Cr2MoVN4 (P3m1) (+2.4% biaxial strain in the (0001) plane, other dimensions held) was studied in MACE-MPA-0 (machine-learned potential), where its wavenumber of the lowest-lying optical phonon at the Brillouin zone centre (negative if imaginary) equals 111.4 cm-1.